DFT results

Task: estimate the RPBE//rev-vdW-DF2 result for the dissociation step *Ir(CH2CHCH2)(CO)2 → *Ir(CH2CHCH2)(CO) + *CO on the (110) facet of IrAl terminated by both Al and Ir (remark: this method puts whole depositions too far uphill).
Answer: reaction energy at infinite separation of the adsorbed species -0.58 eV

Q: What does HSE06 on r²SCAN geometries give for an O atom (bonded to 2 In and 1 Zn; 3.52 Å from the defect) at an O vacancy holding one H (charge -1; as H on metal; the missing O was bonded to 3 In and 1 Zn; nearest metals Zn at 1.5 Å, Zn at 1.7 Å, Zn at 1.8 Å, Zn at 2.4 Å and Zn at 3.2 Å) in amorphous InGaZnO4 (remark: such values missed their lab check; a learned potential made the glass; metals trap two of the electrons, and in HSE06 such forms are almost never as stable as charge +1; includes a lasting rearrangement of the glass)?
A: The electric quadrupole coupling constant C_Q of the O-17 nucleus is 4.94 MHz.

Q: What does r²SCAN molecular dynamics give for the recoil ejection of SiH from the surface of H-covered Si(110) with one H adsorbed on each first-layer Si atom (kick 50° from the outward normal at a random open azimuth to the group SiH as a whole, which has 3 Si-Si bonds to the surface and whose Si lies 1.22 Å below the highest atom, 1.25 nm² cell at 0 K, one trajectory after a recoil of 12.64 eV)?
A: The maximum attractive force on the departing SiH is 2.39 eV/Å, the vertical displacement of SiH at maximum force is 1.13 Å, the emission angle θ with respect to the surface normal as the SiH comes clear is 71 degrees, the E_trans,∥(SiH) on clearing the surface is 2.37 eV, the internal kinetic energy of SiH at the moment of escape is 0.20 eV and the total kinetic energy of the slab atoms at the moment the SiH comes clear is 1.65 eV.

Q: What does ωB97M-V/C-PCM//B3LYP-D4 with no outer waters give for the aqueous half-reaction [MoO2F2(OH)]⁻ + H⁺ + e⁻ ⇌ [MoOF2(OH)2]⁻ (remark: the same calculation in ωB97M-V/SMD missed its lab check)?
A: The E⁰ vs. standard hydrogen electrode is 0.34 V.

Q: What does optB88-vdW//rev-vdW-DF2 give for the surface reaction CH2C(O)CH2O_ads → CH2C(CH2)O_ads + O_ads on single-crystal Cu(111) (remark: the same calculation in rev-vdW-DF2 missed its lab check)?
A: The activation energy from the adsorbed reactant is 1.01 eV.

Task: estimate the r2SCAN result for Y on Ta's site in rock-salt TaC [Fm-3m] (remark: not checked against measurements).
Answer: triply degenerate eigenvalue of the elastic dipole tensor (> 0 for dilatation of the crystal) 14.3 eV

Q: What does DD-PBE0 on HSE06 geometries give for an In vacancy in zinc-blende indium(III) phosphide [#216] (charge 0, spin 1/2, about Cs symmetry, nucleus: In with 4 P at 2.55 to 2.56 Å, 4.33 Å from the atom with the most spin) (remark: a lower, rearranged state exists; the state is in doubt; the isotropic part lacks core polarization)?
A: The isotropic hyperfine coupling constant a_iso for ¹¹⁵In is 160 MHz and the anisotropic ¹¹⁵In hyperfine interaction constant b (A∥ = a + 2b) is 5.71 MHz.

Q: What does r²SCAN ΔSCF on r²SCAN+rVV10 geometries give for a surface O atom (bonded to H and Si, and to Zr of the adsorbate; 3.4 Å below the adsorbate-free surface's top heavy atom) beside intact adsorbed ZrCl4 on α-cristobalite SiO2(101) with 2.4 OSiMe3 and 2.4 OH per nm² (coverage 0.61 per nm²) (remark: its lab check passed, but had no case like this; one of several forms of this termination)?
A: The O 1s XPS peak position on a binding-energy scale zeroed at the adsorbate-free surface's vacuum level and calibrated with one measured line is 538.83 eV, the XPS chemical shift of O 1s from the substrate component is 1.57 eV, the O 1s core-level shift excluding final-state screening, relative to the same line of the substrate is 1.66 eV and the final-state term of ΔE_B(O 1s) relative to the substrate peak is -0.09 eV.

Q: What does PBEsol (partly with r²SCAN force constants) + T-matrix and Boltzmann transport give for the Fe interstitial in 4H-carborundum (polytype 4H, defect charge -2, defect conc. 1E20/cm3, temp. 300 K, RTA, excl. free-carrier scattering) (remark: the same calculation in r2SCAN missed its lab check on dopants that give free carriers; the defect's scattering is probably a little low; from a small supercell, whose images affect the defect strongly)?
A: The phonon frequency at 50% cumulative lattice thermal conductivity is 2.6 THz and the phonon mean free path (MFP) at which cumulative κ reaches 50% of the total is 1100 nm.

Task: estimate the r²SCAN + T-matrix and Boltzmann transport result for a Li substitutional in α-germanium (charge state -1, 2 unpaired electrons, free-carrier scattering neglected, defect concentration 1 × 10²⁰ cm⁻³) (remark: this method missed its lab check on dopants that give free carriers; leaves out scattering by the defect's spin or reorientation; rough, as its electronic state depends on the k-points; rough, as an atom is too loosely held to be harmonic).
Answer: lattice thermal conductivity at 300 K with a boundary scattering length of 20 nm 5.85 W/mK, lattice thermal conductivity at 300 K with a boundary scattering length of 100 nm 9.41 W/mK and lattice thermal conductivity at 300 K with a boundary scattering length of 1000 nm 13.4 W/mK

Task: estimate the r²SCAN+rVV10 result for S substituting for Mo at the coincidence interface of tetragonal MoSi2(110) with two sheets of graphene (1 solute atom/0.71 nm², supercell matching 4:13 surface cells, rotation θ = 13.9°, ε(graphene) = 2.1%, 1.8%) (remark: not checked against measurements; an idealized interface, with no sites tried inside the graphene; the solute relaxes over 1 Å off that site).
Answer: impurity segregation energy at the most favourable site with respect to a substitutional lattice site in bulk MoSi2 (negative = exothermic) -4.79 eV

Q: What does r2SCAN give for a Zn atom (bonded to 5 O; 3.35 Å from the defect) at an O vacancy holding one H (charge -1; as H on metal; the missing O was bonded to 1 Ga and 2 Zn; nearest metals Zn at 1.8 Å, Zn at 2.1 Å, Zn at 2.7 Å, Zn at 2.7 Å and Ga at 2.9 Å) in Ga-Zn-O in the amorphous phase (Ga:Zn at. ratio 1:5) (remark: such values missed their lab check; a learned potential made the glass; metals trap two of the electrons, and in HSE06 such forms are almost never as stable as charge +1)?
A: The ⁶⁷Zn quadrupolar coupling constant C_Q is 21.6 MHz and the quadrupole asymmetry parameter η is 0.47.